First-principles data

We ran r2SCAN+D4 on the (10-10) surface of LiZrTe2 in P-3m1 and found that its surface energy per unit area is 0.6 J/m².
When the (210) surface of Ta3Ge in I-4 is calculated with r2SCAN, the surface energy per unit area is 2.5 J/m².
We ran r2SCAN on the (114) surface of ZrCr2 in I41/amd and found that its surface energy per unit area is 2.0 J/m².
When the (10-14) facet of rhombohedral cadmium indium titanium oxide CdIn2TiO6 in R3 is calculated with r2SCAN, the surface energy per unit area is 1.2 J/m².
When the (112) facet of tetragonal lanthanum nickel silicide LaNiSi in I41md (no spin) is calculated with r2SCAN, the surface energy per unit area is 1.1 J/m².
When the (321) facet of cubic intermetallic PtZn4 in Im-3m is calculated with r2SCAN, the surface energy per unit area is 1.1 J/m².
When the (111) facet of monoclinic CuAgSiTe3 in Cc is calculated with r2SCAN (remark: may be polar), the surface energy per unit area is 0.3 J/m².
When the (01-15) facet of rhombohedral magnesium titanium oxide Mg2TiO3 in R-3m is calculated with r2SCAN (remark: may be polar), the surface energy per unit area is 1.5 J/m².
When the (110) facet of monoclinic cesium samarium tungsten oxide CsSmW2O8 in C2/c (another cut) is calculated with r2SCAN+rVV10, the surface energy per unit area is 0.9 J/m².
When the (101) facet of monoclinic Ta2PaB3O12 in C2/c is calculated with r2SCAN, the surface energy per unit area is 0.8 J/m².
We ran r2SCAN+rVV10 on the (121) facet of tetragonal silver aluminum tin selenide AgAlSnSe4 in I-4 and found that its surface energy per unit area is 0.6 J/m².
We ran r2SCAN on the (0001) facet of trigonal magnesium nitride Mg11N in P-3m1 and found that its surface energy per unit area is 0.6 J/m².
We ran r2SCAN+rVV10 on the (11-20) facet of rhombohedral Cu2SbI2 in R3m and found that its surface energy per unit area is 0.4 J/m².
When the (0001) facet of rhombohedral Ca10Sr5Li2Si4S18 in R-3m is calculated with r2SCAN+rVV10, the surface energy per unit area is 0.3 J/m².
We ran r2SCAN on the (103) facet of tetragonal intermetallic Fe2Ni in I4/mmm and found that its surface energy per unit area is 2.1 J/m².
When the (10-10) facet of hexagonal intermetallic LiCu2Sn in P63/mmc is calculated with r2SCAN, the surface energy per unit area is 0.9 J/m².
We ran r2SCAN on the (100) facet of spinel Rh2MgO4 and found that its surface energy per unit area is 1.7 J/m².
When the (100) surface of Nb2MoSb2AsTe4 in I-42m is calculated with r2SCAN+rVV10 (remark: may be polar), the surface energy per unit area is 1.2 J/m².
We ran r2SCAN on the (10-11) surface of RbAuZn in P-3m1 and found that its surface energy per unit area is 0.4 J/m².
We ran r2SCAN on the (001) facet of orthorhombic intermetallic ReRuOs in Cmcm and found that its surface energy per unit area is 2.9 J/m².
We ran r2SCAN on the (102) facet of tetragonal CdCe2N2Se2 in P42/nmc and found that its surface energy per unit area is 0.9 J/m².
We ran r2SCAN on the (10-1) facet of monoclinic barium palladium antimonide BaPd5Sb4 in C2/m and found that its surface energy per unit area is 0.6 J/m².
We ran PBEsol on the (210) facet of orthorhombic rhodium telluride Rh2Te in Pnma (remark: perhaps lowered by a distortion) and found that its surface energy per unit area is 1.0 J/m².
When the (105) surface of Hg3Cd3In in I4mm is calculated with r2SCAN, the surface energy per unit area is 0.4 J/m².